Task: estimate the r²SCAN+rVV10 result for monoclinic Cs2Ac2NpSe6 in #12.
Answer: electron occupation of the 5p subshell per cesium atom 6.0, band center ε_5p − E_VBM of occupied Cs states -7.99 eV, electron occupation of the 6d subshell per actinium atom 1.7, electron occupation of the 5f subshell per actinium atom 0.4, band center ε_5f − E_VBM of occupied Ac states -2.29 eV and electron occupation of the 6d subshell per neptunium atom 2.2

Q: What does DFT-r2SCAN give for tetragonal Ca2MnPd5Cu2 in #127?
A: The electron occupation of the 3d subshell per manganese atom is 5.3, the barycentre of the filled part of the Mn 3d band referenced to the Fermi energy is -3.53 eV, the electron occupation of the 4d subshell per palladium atom is 9.5, the barycentre of the filled part of the Pd 4d band referenced to the Fermi energy is -2.80 eV, the electron occupation of the 3d subshell per copper atom is 9.8 and the barycentre of the filled part of the Cu 3d band referenced to the Fermi energy is -2.70 eV.

Task: estimate the DFT-r2SCAN result for tetragonal Zn2SnSiN4 in #82.
Answer: electron occupation of the 3p subshell per silicon atom 1.1, band center ε_3p − E_VBM of occupied Si states -4.47 eV, electron occupation of the 2p subshell per nitrogen atom 4.6 and band center ε_2p − E_VBM of occupied N states -2.97 eV

Task: estimate the DFT-r2SCAN result for tetragonal Mg5Rh3 in #139.
Answer: electron occupation of the 4d subshell per rhodium atom 8.9 and barycentre of the filled part of the Rh 4d band referenced to the Fermi energy -1.99 eV

Q: What does DFT-r2SCAN give for MgPd5As in P4/mmm?
A: The electron occupation of the 4d subshell per palladium atom is 9.3, the barycentre of the filled part of the Pd 4d band referenced to the Fermi energy is -2.68 eV, the electron occupation of the 4s subshell per arsenic atom is 1.6, the barycentre of the filled part of the As 4s band referenced to the Fermi energy is -12.09 eV, the electron occupation of the 4p subshell per arsenic atom is 3.4 and the barycentre of the filled part of the As 4p band referenced to the Fermi energy is -4.73 eV.

Task: estimate the DFT-r2SCAN result for La15Rh5Cd2 in R3m.
Answer: electron occupation of the 5d subshell per lanthanum atom 2.2, barycentre of the filled part of the La 5d band referenced to the Fermi energy -1.47 eV, electron occupation of the 4f subshell per lanthanum atom 0.1, barycentre of the filled part of the La 4f band referenced to the Fermi energy -1.56 eV, electron occupation of the 4d subshell per rhodium atom 8.3 and barycentre of the filled part of the Rh 4d band referenced to the Fermi energy -2.67 eV

Task: estimate the DFT-r2SCAN result for tetragonal Ni8Au in #139.
Answer: electron occupation of the 3d subshell per nickel atom 8.8, barycentre of the filled part of the Ni 3d band referenced to the Fermi energy -2.26 eV, electron occupation of the 5d subshell per gold atom 9.6 and barycentre of the filled part of the Au 5d band referenced to the Fermi energy -5.56 eV

Task: estimate the r²SCAN+U result for NiIrO4 in I41md.
Answer: electron occupation of the 3d subshell per nickel atom 8.1, barycentre of the filled part of the Ni 3d band referenced to the Fermi energy -3.47 eV, electron occupation of the 5d subshell per iridium atom 6.3, barycentre of the filled part of the Ir 5d band referenced to the Fermi energy -4.51 eV, electron occupation of the 2p subshell per oxygen atom 4.9 and barycentre of the filled part of the O 2p band referenced to the Fermi energy -4.23 eV

Q: What does r²SCAN+U give for usovite-type Ba2CaCuFe2F14?
A: The electron occupation of the 5p subshell per barium atom is 6.0, the band center ε_5p − E_VBM of occupied Ba states is -9.52 eV, the electron occupation of the 3d subshell per copper atom is 9.1, the band center ε_3d − E_VBM of occupied Cu states is -2.47 eV, the electron occupation of the 3d subshell per iron atom is 5.5 and the band center ε_3d − E_VBM of occupied Fe states is -5.46 eV.

Task: estimate the DFT-r2SCAN result for monoclinic VW in #11.
Answer: electron occupation of the 3d subshell per vanadium atom 3.9, barycentre of the filled part of the V 3d band referenced to the Fermi energy -1.46 eV, electron occupation of the 5d subshell per tungsten atom 5.1 and barycentre of the filled part of the W 5d band referenced to the Fermi energy -2.44 eV

Task: estimate the DFT-r2SCAN result for YPt3B in P4mm.
Answer: electron occupation of the 4d subshell per yttrium atom 1.9, barycentre of the filled part of the Y 4d band referenced to the Fermi energy -3.68 eV, electron occupation of the 5d subshell per platinum atom 8.9, barycentre of the filled part of the Pt 5d band referenced to the Fermi energy -3.85 eV, electron occupation of the 2p subshell per boron atom 2.6 and barycentre of the filled part of the B 2p band referenced to the Fermi energy -4.79 eV

Q: What does DFT-r2SCAN give for tetragonal La2Pd3AlSi4 in #115?
A: The electron occupation of the 5d subshell per lanthanum atom is 2.3, the barycentre of the filled part of the La 5d band referenced to the Fermi energy is -2.73 eV, the electron occupation of the 4f subshell per lanthanum atom is 0.2, the barycentre of the filled part of the La 4f band referenced to the Fermi energy is -1.99 eV, the electron occupation of the 4d subshell per palladium atom is 9.2 and the barycentre of the filled part of the Pd 4d band referenced to the Fermi energy is -4.12 eV.

Task: estimate the r²SCAN+rVV10 result for orthorhombic KYZnTe3 in #63.
Answer: electron occupation of the 3p subshell per potassium atom 6.0, band center ε_3p − E_VBM of occupied K states -13.99 eV, electron occupation of the 4d subshell per yttrium atom 1.9, electron occupation of the 3d subshell per zinc atom 10, band center ε_3d − E_VBM of occupied Zn states -6.97 eV and electron occupation of the 5s subshell per tellurium atom 1.8

Q: What does DFT-r2SCAN give for tetragonal Sc5Zn2Sn in #140?
A: The electron occupation of the 5p subshell per tin atom is 3.6 and the barycentre of the filled part of the Sn 5p band referenced to the Fermi energy is -2.33 eV.

Task: estimate the DFT-r2SCAN result for Ca3La2Y2 in Cmmm.
Answer: electron occupation of the 5d subshell per lanthanum atom 2.6, barycentre of the filled part of the La 5d band referenced to the Fermi energy -0.87 eV, electron occupation of the 4f subshell per lanthanum atom 0.1, barycentre of the filled part of the La 4f band referenced to the Fermi energy -0.53 eV, electron occupation of the 4d subshell per yttrium atom 1.9 and barycentre of the filled part of the Y 4d band referenced to the Fermi energy -0.69 eV

Q: What does r²SCAN+U give for SrLa2Co3O9 in P-1?
A: The electron occupation of the 2p subshell per oxygen atom is 5.0 and the band center ε_2p − E_VBM of occupied O states is -2.72 eV.

Task: estimate the DFT-r2SCAN result for monoclinic V6CrMn2 in #12.
Answer: electron occupation of the 3d subshell per vanadium atom 4.0, barycentre of the filled part of the V 3d band referenced to the Fermi energy -1.47 eV, electron occupation of the 3d subshell per chromium atom 5.1, barycentre of the filled part of the Cr 3d band referenced to the Fermi energy -2.02 eV, electron occupation of the 3d subshell per manganese atom 5.8 and barycentre of the filled part of the Mn 3d band referenced to the Fermi energy -2.22 eV

Q: What does r²SCAN+rVV10 give for monoclinic Eu3Al2As4 in #15?
A: The electron occupation of the 5d subshell per europium atom is 1.4, the electron occupation of the 4f subshell per europium atom is 6.9, the barycentre of the filled part of the Eu 4f band referenced to the Fermi energy is -0.39 eV, the electron occupation of the 3p subshell per aluminum atom is 1.8, the electron occupation of the 4s subshell per arsenic atom is 1.4 and the barycentre of the filled part of the As 4s band referenced to the Fermi energy is -11.51 eV.

Task: estimate the DFT-r2SCAN result for Ca2Au2InGa3 in Cm.
Answer: electron occupation of the 4s subshell per gallium atom 1.3, barycentre of the filled part of the Ga 4s band referenced to the Fermi energy -6.40 eV, electron occupation of the 4p subshell per gallium atom 2.6 and barycentre of the filled part of the Ga 4p band referenced to the Fermi energy -2.96 eV

Q: What does DFT-r2SCAN give for monoclinic BiMg2O4 in #12?
A: The electron occupation of the 6s subshell per bismuth atom is 1.5, the barycentre of the filled part of the Bi 6s band referenced to the Fermi energy is -9.29 eV, the electron occupation of the 6p subshell per bismuth atom is 1.2, the barycentre of the filled part of the Bi 6p band referenced to the Fermi energy is -5.14 eV, the electron occupation of the 2p subshell per oxygen atom is 5.2 and the barycentre of the filled part of the O 2p band referenced to the Fermi energy is -3.48 eV.

Task: estimate the DFT-r2SCAN result for orthorhombic ScHfGa2 in #38.
Answer: electron occupation of the 4p subshell per gallium atom 2.5 and barycentre of the filled part of the Ga 4p band referenced to the Fermi energy -2.45 eV

Task: estimate the DFT-r2SCAN result for monoclinic La8IrAg2 in #12.
Answer: electron occupation of the 4d subshell per silver atom 9.7 and barycentre of the filled part of the Ag 4d band referenced to the Fermi energy -5.11 eV

Task: estimate the DFT-r2SCAN result for orthorhombic KAsO2 in #57.
Answer: electron occupation of the 3p subshell per potassium atom 6.0, band center ε_3p − E_VBM of occupied K states -11.75 eV, electron occupation of the 4s subshell per arsenic atom 1.3, band center ε_4s − E_VBM of occupied As states -6.81 eV, electron occupation of the 4p subshell per arsenic atom 1.8 and band center ε_4p − E_VBM of occupied As states -3.41 eV

Q: What does DFT-r2SCAN give for monoclinic RhSbO4 in #14?
A: The electron occupation of the 4d subshell per rhodium atom is 7.2, the band center ε_4d − E_VBM of occupied Rh states is -2.82 eV, the electron occupation of the 5s subshell per antimony atom is 0.7, the band center ε_5s − E_VBM of occupied Sb states is -10.12 eV, the electron occupation of the 5p subshell per antimony atom is 1.0 and the band center ε_5p − E_VBM of occupied Sb states is -7.15 eV.